Computed values

SCAN gives V3B2 (P4/mbm) (-0.8% biaxial strain in the (001) plane) a reflectance R at λ = 589 nm of 54.27 %, an index of refraction at 589 nm of 3.602, an extinction coefficient k at 589 nm of 3.214, an index of refraction at 193 nm of 1.990 and an extinction coefficient k at 193 nm of 2.425.

G0W0+BSE predicts that Al4CO4 (Cmc2_1) (+2.25% [010]/[100] shear strain) has a reflectance R at λ = 589 nm of 8.756 % and an index of refraction at 589 nm of 1.841. Experimentally, unstrained Al4CO4 (orthorhombic) has a refractive index of 1.985 (at 589 nm, least principal value).

HSE06+BSE gives GeHfO4 (Cmmm) (-3.6% equibiaxial strain in (100)) a reflectance R at λ = 589 nm of 12.37 % and an index of refraction at 589 nm of 2.085.

r²SCAN predicts that TiP-type AsHf (P6_3/mmc) (+1% equibiaxial strain in (0001)) has a reflectance R at λ = 589 nm of 51.47 %, an index of refraction at 589 nm of 2.654, an extinction coefficient k at 589 nm of 2.919, an index of refraction at 193 nm of 1.965 and an extinction coefficient k at 193 nm of 2.398.

DFT-LDA predicts that Zr2S3 (C2/m) has a reflectance R at λ = 589 nm of 28.41 %, an index of refraction at 589 nm of 1.891, an extinction coefficient k at 589 nm of 1.486, an index of refraction at 193 nm of 2.105 and an extinction coefficient k at 193 nm of 2.049.

r²SCAN gives KIrF6 (R-3m) (remark: doubtful: two programs disagree under PBEsol) a reflectance R at λ = 589 nm of 9.158 %, an index of refraction at 589 nm of 1.868, an index of refraction at 193 nm of 2.074 and an extinction coefficient k at 193 nm of 0.084.

r²SCAN predicts that Ge2NbPd3 (P6_3/mmc) (same cell size and shape as NbNi3Ge2) has a reflectance R at λ = 589 nm of 56.24 %, an index of refraction at 589 nm of 3.214, an extinction coefficient k at 589 nm of 3.409, an index of refraction at 193 nm of 1.911 and an extinction coefficient k at 193 nm of 2.070.

GGA-PBEsol gives CuGaMg4 (I422) (at p = 8 GPa) a reflectance R at λ = 589 nm of 80.16 %, an index of refraction at 589 nm of 1.692, an extinction coefficient k at 589 nm of 5.182, an index of refraction at 193 nm of 0.352 and an extinction coefficient k at 193 nm of 1.710.

r²SCAN gives Si2Ti2V (P4/mbm) (same cell size and shape as Hf2VSi2) a reflectance R at λ = 589 nm of 51.33 %, an index of refraction at 589 nm of 3.381, an extinction coefficient k at 589 nm of 2.932, an index of refraction at 193 nm of 1.999 and an extinction coefficient k at 193 nm of 2.672.

r2SCAN+D3(BJ) predicts that Cl2HfI4Zr (C2) has a reflectance R at λ = 589 nm of 10.91 %, an index of refraction at 589 nm of 1.984, an extinction coefficient k at 589 nm of 0.064, an index of refraction at 193 nm of 2.107 and an extinction coefficient k at 193 nm of 0.917.

r²SCAN predicts that AlO3Ti (Pnma) has a reflectance R at λ = 589 nm of 10.04 %, an index of refraction at 589 nm of 1.922, an extinction coefficient k at 589 nm of 0.086, an index of refraction at 193 nm of 2.452 and an extinction coefficient k at 193 nm of 1.169.

GGA-PBEsol gives Ge2W (Fddd) a reflectance R at λ = 589 nm of 57.69 %, an index of refraction at 589 nm of 4.664, an index of refraction at 193 nm of 2.088 and an extinction coefficient k at 193 nm of 3.721.